DFT results

GeHgRb2Se4 (I-42m) (-0.5% (100) biaxial strain) was studied in rSCAN, where its E_strained − E_unstrained equals 0.377 meV per atom and its direction-averaged in-plane stress σ_ip (positive for tension) equals -0.289 GPa. ordered Sn0.25Ge0.625Si0.125 (P3m1) (ε_[0001] = +1.5%, uniaxial) was studied in r2SCAN, where its volume per atom equals 25.7 Å³/atom. Within mBEEF, RbMgAgTe2 (I-4m2) (remark: doubtful) is found to have a hole effective mass (harmonic mean over directions) of 0.880 m_e. the rubidium lanthanum indium chloride RbLaIn2Cl6 (R3) (-0.8% (10-10) biaxial strain) was studied in r2SCAN (remark: without LO-TO splitting), where its highest Γ-point phonon frequency equals 243 1/cm. Within PET-OMAD-S (machine-learned potential), Ga3Al2As4Sb (R3m) is found to have a volume per atom of 23.9 Å³/atom. Within mTASK, CSi (Imm2) (-1.6% (100) biaxial strain) is found to have a computed smallest direct gap of 2.289 eV. When unstrained CSi (3C, F-43m) is measured, the smallest direct gap is 5.8 eV (X5v-X1c critical point transition, assigned with band calculation, reflectivity). Within MACE-MPA-0 (machine-learned potential), the barium lanthanum oxide Ba3LaO4 (C2/m) is found to have a volume per atom of 21.1 Å³/atom. As2La2O2PdZn (P-4m2) (ε_[100] = +0.8%, uniaxial) was studied in r2SCAN, where its minimum optical phonon frequency ω_min at the Γ point (imaginary modes negative) equals 51.68 1/cm.